Q: What does LDA give for the neutral C vacancy (VC) (site 4 of 5) in Sn₂Si₄C₅Ge [Cm, No. 8] (36-atom supercell, elemental reference states) (remark: doubtful: it includes the strain energy of another functional's geometry)?
A: The defect formation energy is 1.17 eV.

Task: estimate the r²SCAN+rVV10 result for neutral interstitial O (Oᵢ) in beta-Sn₃N₄ [P6₃/m, No. 176] (28-atom simulation cell, N-rich chemical potentials) (remark: doubtful: it includes the strain energy of another functional's geometry).
Answer: defect formation energy 0.08 eV